Calculations on Li₂SrCaMg₂Si₂N₆ (C2) with DFT-LDA (remark: doubtful: it includes the strain energy of another functional's geometry) yield a ΔEf of -1.27 eV per atom.

With vdW-DF-cx, we obtain for Sr₃GeO (Imma) (remark: doubtful: it includes the strain energy of another functional's geometry) a ΔEf of -1.56 eV per atom.

With WC, we obtain for La₆Co₂N (C2/m) (remark: doubtful: it includes the strain energy of another functional's geometry) a ΔEf of -0.34 eV per atom.

With DFT (PBEsol), we obtain for MnAg8Cu2 (C2/m) a ΔEf of 0.12 eV per atom.